{"formula": "α-cristobalite SiO2(101) surface with 4.9 single silanols/nm²", "case": "etch step (*O)3SiF + SF4(g) → (*O)2SiF2 + *OSF3 (SF4 breaking the Si-O back bond), 1.63 nm² surface cell", "xc": "HSE06-D3(BJ)//r2SCAN+rVV10 with a CCSD(T) cluster correction", "remark": "not checked against measurements", "adsorption energy before reaction (negative if bound) [eV]": -0.52, "reaction energy (from the separated reactants to the product) [eV]": 0.57}
{"formula": "Si(100) 2×1 with both atoms of every dimer bearing one Cl", "case": "etch step (*Si)SiCl3 + Cl(g) → *Si• + SiCl4(g) (Cl• breaking the last Si-Si back bond; once the site has reacted with 2 Cl2), 1.18 nm² surface cell", "xc": "HSE06-D3(BJ)//r2SCAN+rVV10 with a ωB97M-V cluster correction", "remark": "not checked against measurements; includes the strain of a crowded layer; without the halogen atom's spin-orbit coupling", "adsorption energy before reaction (negative if bound) [eV]": -0.22}
{"formula": "clean Si(001)-2×1", "case": "reaction PH3(g) → PH2* + H* (dissociative adsorption) at neighbouring atoms of two dimers in one row (bare Ge and bare Ge), 2.36 nm² cell", "xc": "rev-vdW-DF2//r2SCAN+rVV10", "remark": "not checked against measurements; the adsorbed state is at another site", "adsorption energy before reaction (negative if bound) [eV]": -1.12}